Computed values

1. 4H-silicon carbide, N–vacancy defect pair (NSi–VSi), in the lowest form on its migration path: DD-r2SCAN (remark: the supercell may bias an open shell's anisotropy; not checked against measurements) min eig(P_ij), elastic dipole tensor, q = -2, E_F − E_VBM = 0 (positive for expansion) -21.0 eV, intermediate principal double-force moment of the defect (elastic dipole, positive = expansive), charge -2, Fermi level at the top of the valence band -9.6 eV, most positive principal value of the elastic dipole tensor for charge state -2, Fermi level pinned at the VBM (positive for an expansive defect) -6.5 eV
2. silicon, As–As defect pair (AsSi–AsSi), in its lowest form at each charge: DD-r2SCAN (remark: the pair may not be bound) min eig(P_ij), elastic dipole tensor, q = +2, E_F − E_VBM = 0 (positive for expansion) 3.3 eV, intermediate principal double-force moment of the defect (elastic dipole, positive = expansive), charge +2, Fermi level at the top of the valence band 3.3 eV, most positive principal value of the elastic dipole tensor for charge state +2, Fermi level pinned at the VBM (positive for an expansive defect) 3.6 eV
3. monoclinic HfO2 (space group P21/c), W on Hf's site next to interstitial O, in its lowest form at each charge: DFT-r2SCAN (remark: the supercell may bias an open shell's anisotropy; not checked against measurements) min eig(P_ij), elastic dipole tensor, q = -1, E_F − E_VBM = 0 (positive for expansion) -8.7 eV, intermediate principal double-force moment of the defect (elastic dipole, positive = expansive), charge -1, Fermi level at the top of the valence band -3.6 eV, most positive principal value of the elastic dipole tensor for charge state -1, Fermi level pinned at the VBM (positive for an expansive defect) 3.2 eV
4. gallium nitride, interstitial Pd (Pd_{i}), in the lowest form on its migration path: DFT-PBEsol (remark: not checked against measurements) lowest eigenvalue of the elastic dipole tensor in charge state 0 (positive for lattice expansion) 20.5 eV, intermediate eigenvalue of the elastic dipole tensor in charge state 0 (positive for lattice expansion) 22.6 eV, elastic dipole tensor, max. principal value (q = 0, > 0 for expansion) 29.1 eV